Simulation summary

Task: estimate the r2SCAN+rVV10 result for 1,2,4-triazole adsorbed on amorphous Si3N4 with 4.3 NH2 and 4.3 NH per 100 Å² of surface (1.16 nm² periodic slab model) (remark: one patch of a glass that a learned potential made; the slab has a lower form).
Answer: nearest-neighbour distance from the molecule's H to surface N 1.88 Å, nearest-neighbour distance from the molecule's N to surface H 2.15 Å, maximum N-H bond strain in the molecule on adsorption 3 % and sum of the Bader net atomic charges over the adsorbed molecule -0.04 e